Computed values

Within transition-state theory on CCSD(T)//PBE0-D3(BJ) with Lindemann falloff, the gas-phase reaction Al(iPr-amd)I2 → AlHI2 + CH3CH(CH3)NC(CH3)NC(CH3)CH3 (iPr-amd: N,N'-diisopropylacetamidinate) (remark: the same calculation in ωB97M-V missed its lab check on main-group rates; the saddle lies below the separated products; a bond opens before this saddle, over an unknown barrier) is found to have an upper bound on the rate constant as log10(k/s⁻¹), 300 °C, 100 Pa N$_2$ of -7.9.
the gas-phase reaction Ru(C6H6)(chd) → Ru(chd) + C6H6 (chd: 1,3-cyclohexadiene) was studied in a collision-limit estimate on PBE0-D3(BJ) with Lindemann falloff (remark: not checked against measurements), where its upper bound on the rate constant as log10(k/s⁻¹), 300 °C, 100 Pa N$_2$ equals -8.3.
Within a collision-limit estimate on r2SCAN-D4//PBE0-D3(BJ) with Lindemann falloff, the gas-phase reaction Al(acac)I2 → Al(CH3C(O)CHC(CH2)O)I2 + H (acac: acetylacetonate) (remark: not checked against measurements) is found to have an upper bound on the rate constant as log10(k/s⁻¹), 300 °C, 100 Pa N$_2$ of -16.8.
Within a collision-limit estimate on ωB97M(2)//PBE0-D3(BJ) with Lindemann falloff, the gas-phase reaction MoOBr3 → MoBr3 + O (remark: not checked against measurements) is found to have an upper bound on the rate constant as log10(k/s⁻¹), 300 °C, 100 Pa N$_2$ of -39.6.
Within a collision-limit estimate on ωB97M(2)//PBE0-D3(BJ) with Lindemann falloff, the gas-phase reaction Co(acac)2 → Co(acac) + acac (acac: acetylacetonate) (remark: not checked against measurements) is found to have an upper bound on the rate constant as log10(k/s⁻¹), 300 °C, 100 Pa N$_2$ of -17.8.
the gas-phase reaction Rh(CH2CHCHCH2)Cp → Rh(CH2CHCHCH)Cp + H was studied in a collision-limit estimate on ωB97M-V//PBE0-D3(BJ) with Lindemann falloff (remark: not checked against measurements), where its upper bound on the rate constant as log10(k/s⁻¹), 300 °C, 100 Pa N$_2$ equals -18.8.
the gas-phase reaction Ir(cod)Cp → Ir(cyclo[CH2CH2CHCHCH2CHCHCH])Cp + H (cod: 1,5-cyclooctadiene) was studied in a collision-limit estimate on ωB97M-V//PBE0-D3(BJ) with Lindemann falloff (remark: not checked against measurements), where its upper bound on the rate constant as log10(k/s⁻¹), 300 °C, 100 Pa N$_2$ equals -17.6.
Within a collision-limit estimate on r2SCAN-D4//PBE0-D3(BJ) with Lindemann falloff, the gas-phase reaction MoO2(acac)2 → MoO(acac)2 + O (acac: acetylacetonate) (remark: not checked against measurements; a ground state's spin is unsure; the products need a change of spin) is found to have an upper bound on the rate constant as log10(k/s⁻¹), 300 °C, 100 Pa N$_2$ of -35.6.
Within a collision-limit estimate on CCSD(T)//PBE0-D3(BJ) with Lindemann falloff, the gas-phase reaction CHCCHCCCHCHO → CHCCHCCCHCO + H (remark: not checked against measurements) is found to have an upper bound on the rate constant as log10(k/s⁻¹), 300 °C, 100 Pa N$_2$ of -11.8.
the gas-phase reaction cyclo[CH(SiH3)CHCHCHCH] → cyclo[C(SiH3)CHCHCHCH] + H was studied in a collision-limit estimate on PBE0-D3(BJ) with Lindemann falloff (remark: not checked against measurements), where its upper bound on the rate constant as log10(k/s⁻¹), 300 °C, 100 Pa N$_2$ equals -13.5.
Within a collision-limit estimate on ωB97M(2)//PBE0-D3(BJ) with Lindemann falloff, the gas-phase reaction AlHBr2 → AlHBr + Br (remark: not checked against measurements) is found to have an upper bound on the rate constant as log10(k/s⁻¹), 300 °C, 100 Pa N$_2$ of -25.3.
Within a collision-limit estimate on CCSD(T)//PBE0-D3(BJ) with Lindemann falloff, the gas-phase reaction cyclo[C(CH2CH3)(SiH3)CHCHCHCH] → cyclo[C(SiH3)CHCHCHCH] + C2H5 (remark: not checked against measurements) is found to have an upper bound on the rate constant as log10(k/s⁻¹), 300 °C, 100 Pa N$_2$ of -6.2.